harmonic transition-state theory on rev-vdW-DF2 predicts that the reaction Ru(dmbd)(CO)2* → Ru(dmbd)(CO)* + CO* on Ru(0001) (dmbd: 2,3-dimethylbutadiene) (remark: this method missed its lab check on barriers) has a log10(k_f/s⁻¹) at 200 °C of 9.2, a log10(k_f/s⁻¹) at 300 °C of 10.1, a log10(k_f/s⁻¹) at 400 °C of 10.7 and a log10(k_rev/s⁻¹) at 300 °C, per site at unit coverages of 7.7.
B2GP-PLYP-D3(BJ)//ωB97X-D3(BJ) gives the gas-phase dissociation CH3CF2CH3 → CH3CF2 + CH3 (parent molecule: 2,2-difluoropropane) (remark: not checked against measurements) a BDE at 0 K of 3.95 eV.
scalar-relativistic r2SCAN gives a two-atom system of uncharged Si and Pb in free space (b = 0 trajectory on the lowest electronic state found, as a function of relative translational energy) (remark: not checked against measurements) an apsis of the collision at 300 eV of 0.835 Å, an apsis of the collision at 1000 eV of 0.592 Å and an apsis of the collision at 3000 eV of 0.4114 Å.
optB88-vdW//r2SCAN+rVV10 gives a full inhibitor layer of (dimethylamino)trimethylsilane (bound by SiMe3(NMe2) + H* → SiC3H9* + C2H7N) on a-SiO2 (4.1 OH/nm²) (surface cell area 1.45 nm², 2.8 molecules nm⁻²) (remark: r2SCAN+rVV10 missed its lab check on layers' densities and losses; one patch of a glass that a learned potential made; the slab has a lower form) a mean energy of reaction per molecule of -0.98 eV and a reaction energy of re-inserting the least stable molecule into the layer of -0.73 eV.
rev-vdW-DF2 gives CH3CH(CH3)O adsorbed on the Cu(111) surface a smallest bond length between O of the adsorbate and Cu of the surface of 2.02 Å, a r(C–C) within the adsorbate of 1.52 Å and a C–O bond length in the adsorbate of 1.45 Å.
RPBE-D3//r2SCAN+rVV10 predicts that RuO4 adsorbed on H-terminated Si(100)-(2×1) with one H per dimer atom (coverage 0.85 per nm², reacted: split into RuO2 (on Si) and 2 × O (on Si), 2 Ru-O bonds opened) (remark: not checked against measurements; other products may be lower) has an E_ads for reactive adsorption from the gas phase (negative if exothermic) of -5.23 eV.
ωB97M-V//ωB97X-D3(BJ) gives the gas-phase ion-pair formation e⁻ + InH2Ph → InHPh⁺ + H⁻ + e⁻ (remark: not checked against measurements) a thermodynamic threshold (T = 0 K) of 8.45 eV.
rev-vdW-DF2 gives Al(N(CH3)2)Cl bound to the Al termination of Al3Ti(110) (remark: this method missed its lab check) a ΔE_f (vs. Al(s), CH4(g), NH3(g), HCl(g), H2(g)) of -1.36 eV.